DFT results

When the band of the O-H stretch of OH bonded to Hf and Si (one mode per cell) at the reacting site after the step O-HfCl3* + MeNH2 → O-HfCl2(NHMe)* + HCl (earlier: HfCl4 binds at O-H and loses Cl as HCl) on (101) surface of α-cristobalite SiO₂ with 4.9 Q³ silanols/nm² (cell area 1.6 nm²) is calculated with r2SCAN+rVV10 (remark: not checked against measurements; the product may have lower forms), the integrated IR absorption intensity per cell, polarised along the surface normal is 15 km/mol.

We ran rev-vdW-DF2 on the band of the umbrella of BH3 bonded to Si (one mode per cell) at the reacting site after the step B2H6(g) → BH3* + BH3(g) (at two neighbouring top atoms (bare Si and bare Si)) on Si(111) surface with all other sites capped by H (cell area 1.2 nm²) (remark: not checked against measurements; the product may have lower forms) and found that its integrated IR absorption intensity per cell, polarised along the surface normal is 52 km/mol.